Calculated properties

CoNi3 (P6_3/mmc, no. 194) / DFT (r2SCAN) / E_f 0.02 eV atom⁻¹
CsPb(BF4)Br2 (P-4m2, no. 115) / r2SCAN+rVV10 / m*_DOS (electrons) 2.2 mₑ / NC (300 K) 8.4e+19 cm⁻³ / energy of the next conduction band above the lowest one 0.22 eV / hole effective mass 0.52 mₑ / hole density-of-states effective mass 1.0 mₑ / hole effective density of states (Nv) at 300 K 2.6e+19 cm⁻³
LaVSn3 (P6_3/mmc, no. 194) / DFT (r2SCAN) / L* value 81 / CIELAB a* -4 / CIELAB b* 3 / chroma C* 5
Y2Mo3O12 (C2/c, no. 15) / DFT (r2SCAN) / m*_DOS (electrons) 3.8 mₑ / NC (300 K) 1.9e+20 cm⁻³ / energy of the next conduction band above the lowest one 0.00 eV / hole effective mass 5.6 mₑ / hole density-of-states effective mass 6.6 mₑ / hole effective density of states (Nv) at 300 K 4.3e+20 cm⁻³
C14H23NOSi (P-1, no. 2) / r2SCAN+rVV10 / E_f -0.20 eV atom⁻¹
Ag2ZnI4 (Pmn2_1, no. 31) / r2SCAN+rVV10 / Pugh's ratio B/G 3.02 / longitudinal sound velocity 2.24 km s⁻¹ / shear-wave speed cs 1.07 km s⁻¹ / mean sound speed 1.21 km s⁻¹ / Debye temperature (ΘD) 110 K / minimum phonon thermal conductivity 0.23 W/mK
Li3CrPu2S6 (C2/m, no. 12) / DFT (r2SCAN) / conduction-band effective mass 3.40 mₑ
BaCaMgSbP (Cmc2_1, no. 36) / r2SCAN+rVV10 / antimony electric field gradient (Vzz) -9.79 ×10²¹ V/m² / Sb-site field-gradient asymmetry parameter 0.42 / abs(CQ) for Sb 129 MHz / position of the highest-frequency peak in the antimony NQR spectrum 37.3 MHz / phosphorus electric field gradient (Vzz) -2.69 ×10²¹ V/m² / P-site field-gradient asymmetry parameter 0.27
AlCr4S8 (F-43m, no. 216) / DFT (r2SCAN) / interband ε2 at 3 eV 6.6 / interband ε2 at 5 eV 6.8
LaIrIn4 (Pmma) / DFT (r2SCAN) / lanthanum electric field gradient (Vzz) 7.59 ×10²¹ V/m² / La-site field-gradient asymmetry parameter 0.93 / abs(CQ) for La 37.8 MHz / position of the highest-frequency peak in the lanthanum NQR spectrum 7.35 MHz
Ca2Ga2Se2S3 (P-3m1, no. 164) / r2SCAN+rVV10 / nearest-neighbour Ga–S distance 2.18 angstrom / nearest-neighbour Ga–Se distance 2.50 angstrom / nearest-neighbour Ca–S distance 2.74 angstrom
melilite-type La2Be2GeO7 / DFT (r2SCAN) / lanthanum electric field gradient (Vzz) -18.0 ×10²¹ V/m² / La-site field-gradient asymmetry parameter 0.10 / abs(CQ) for La 89.8 MHz / position of the highest-frequency peak in the lanthanum NQR spectrum 19.2 MHz / beryllium electric field gradient (Vzz) -0.47 ×10²¹ V/m² / Be-site field-gradient asymmetry parameter 0.59
AgMnS2 (P6_3/mmc, no. 194) / DFT (r2SCAN) / net magnetic moment μ 0.00 μB/atom
RbAgOsBr6 (C2, no. 5) / r2SCAN+rVV10 / net magnetic moment μ 0.00 μB/atom
Zr3Ge2 (P4/mbm, no. 127) / DFT (r2SCAN) / E_f -0.89 eV atom⁻¹
GaNbVO6 (P4_2nm, no. 102) / r2SCAN+U shifted to the HSE06 gap / refractive index in the long-wavelength limit 2.32 / ε∞ 5.39 / n(589 nm) 2.42 / Δn (long-wavelength limit) 0.047 / Δn(589 nm) 0.044 / Abbe's number 18
La2MgCoTe (P4/mmm) / r2SCAN+rVV10 / E_f -0.66 eV atom⁻¹
Y2CuInSe4 (Cmcm, no. 63) / r2SCAN+rVV10 / average Bader charge of Y 1.94 e / average Bader charge of Cu 0.32 e / average Bader charge of In 0.69 e / average Bader charge of Se -1.22 e
YBr2F (P6_3/mmc, no. 194) / r2SCAN+rVV10 / m*_DOS (electrons) 1.6 mₑ / NC (300 K) 5.2e+19 cm⁻³ / energy of the next conduction band above the lowest one 0.00 eV / hole effective mass 1.2 mₑ / hole density-of-states effective mass 1.9 mₑ / hole effective density of states (Nv) at 300 K 6.7e+19 cm⁻³
Hf5Sn4 (P6_3/mcm, no. 193) / DFT (r2SCAN) / shear modulus G 69.1 GPa / tensile modulus 174 GPa / Poisson's ratio ν 0.26 / ρ_calc 11.7 g/cc / K 119 GPa / universal anisotropy factor AU 0.09
Ba3Te4O11 (P-1, no. 2) / DFT (r2SCAN) / elastic constant C44 19.5 GPa / elastic constant C55 13.5 GPa / elastic constant C66 20.0 GPa / elastic constant C14 3.0 GPa / elastic constant C15 1.0 GPa / elastic constant C16 -8.3 GPa
NiAs-type MnSe / DFT (r2SCAN) / average Bader charge of Mn 1.16 e / average Bader charge of Se -1.16 e
Y8GaAs3Se4 (R-3m) / DFT (r2SCAN) / 400–700 nm absorption cross section per volume of a sphere in water in the small-particle limit 14 μm²/μm³ / 700–1350 nm absorption cross section per volume of a sphere in water in the small-particle limit 13 μm²/μm³
Pr2Ni12As7 (P-6, no. 174) / DFT (r2SCAN) / nearest-neighbour Ni–As distance 2.24 angstrom / nearest-neighbour Pr–As distance 3.03 angstrom
Ga5Bi (Cmmm, no. 65) / DFT (r2SCAN) / R at λ = 450 nm 82 % / R at λ = 550 nm 82 % / R at λ = 633 nm 86 % / R at λ = 650 nm 86 %
Sr16Mn8O29 (P1, no. 1) / hybrid DFT (HSE06) / theoretical Eg^dir 2.69 eV
Ba2Co2As2N (P-1, no. 2) / DFT (r2SCAN) / elastic constant C24 0.6 GPa / elastic constant C25 2.5 GPa / elastic constant C26 -3.6 GPa / elastic constant C34 5.6 GPa / elastic constant C35 1.0 GPa / elastic constant C36 2.7 GPa
NaTl2IrCl6 (Fm-3m, no. 225) / r2SCAN+rVV10 shifted to the HSE06 gap / E_onset (direct absorption, α = 10/μm) 5.16 eV / α at 589 nm (direct transitions only) 0.00 per μm / theoretical maximum power conversion efficiency of a 0.5 μm thick solar cell from direct absorption 1.0 %
LaRh4B (P6/mmm, no. 191) / DFT (r2SCAN) / 400–700 nm absorption cross section per volume of a sphere in water in the small-particle limit 13 μm²/μm³ / 700–1350 nm absorption cross section per volume of a sphere in water in the small-particle limit 4.1 μm²/μm³
α-Bi(SeO3)Cl / r2SCAN + spin-orbit coupling / VB spin splitting 0.00 meV / conduction-electron spin splitting 120 meV
Sr2MgIr3Sb4 (P-4m2) / DFT (r2SCAN) / Sr 4d partial density of states at the Fermi level per eV per Sr atom 0.32 / Ir 5d partial density of states at the Fermi level per eV per Ir atom 0.64 / Sb 5s partial density of states at the Fermi level per eV per Sb atom 0.042 / Sb 5p partial density of states at the Fermi level per eV per Sb atom 0.36
BaZnGa (Cmce, no. 64) / DFT (r2SCAN) / worst-axis ρ0λ 51.2 ×10⁻¹⁶ Ω m²